Calculated properties

compound, system, functional, remark, "free-surface segregation energy, ΔE_seg^FS, relative to substitutional solute in bulk Ru, for the lowest-energy site on either fracture surface (negative = segregation favored) [eV]"
"Pd at the [1-210](10-11) STGB in hcp Ru (tilt axis [1-210], boundary plane (10-11))", 1 solute atom per 0.66 nm², DFT-r2SCAN, not checked against measurements, -1.13